Computed values

With r2SCAN+rVV10 shifted to the HSE06 gap, we obtain for AuSbSe (space group C2/c) a refractive index at long wavelengths of 4.98, an electronic permittivity of 24.8, a refractive index at 589 nm of 4.42, a birefringence at long wavelengths of 0.725, a birefringence at 589 nm of 0.105 and an onset of direct absorption at 1 per μm of 0.82 eV.